First-principles data

* LiNi2Al (P4/mmm, #123), lattice parameters set to MgNi2Al values: TM theoretical energy gap 0.0 eV
* Zn2HgSe2Te (Cm): GW (G0W0 from r²SCAN) theoretical energy gap 1.3 eV
* Zr3Ti2VCu2 (C2), on the lattice of Zr3Ti2VPd2: PBEsol+DMFT theoretical energy gap 0.0 eV
* SrAg2SnS4 (I222), -2.4% uniaxial strain along [010], other dimensions held: HSE theoretical energy gap 1.1 eV
* ordered Hf0.75Zr0.25Ru (C2/m, #12): HSEsol theoretical energy gap 0.0 eV
* BeCd3Zn6S10 (Pm): PBEsol+D3 theoretical energy gap 1.5 eV
* Sn3ZnO4 (Amm2): HSE theoretical energy gap 1.3 eV
* Ni12AlAgCu2 (P-1, #2), (010) biaxial strain, ε = +1.5%: GGA-PBEsol theoretical energy gap 0.0 eV
* Ta2MoWSi2C6 (Cm), +2.4% biaxial strain in the (001) plane: vdW-DF3-opt2 theoretical energy gap 0.0 eV
* Be5Fe (F-43m, #216), +1.5% strain applied along the [001] axis: HSE theoretical energy gap 0.0 eV
* SiP2O6F2 (P-3, #147), (0001) biaxial strain, ε = +0.75%: PBE0 theoretical energy gap 9.3 eV
* Sn2ZnS2Se (Cmc21, #36): r²SCANh theoretical energy gap 1.7 eV